Calculated properties

In experiments on unstrained ZnSe0.5Te0.5 (alloy, F-43m), the band gap is 2.12 eV. HSE06@PBE gives ordered ZnSe0.5Te0.5 (#156) (ε_[0001] = -2.4%, uniaxial) a calculated E_g (direct) of 1.426 eV.